Computed values

KCaZrNbO<sub>6</sub> (No. 216) / DFT (PBEsol) / a-axis length: 8.091 Å / crystal density: 4.506 g/cm^3 / mean nearest-neighbour (NN) spacing: 2.161 Å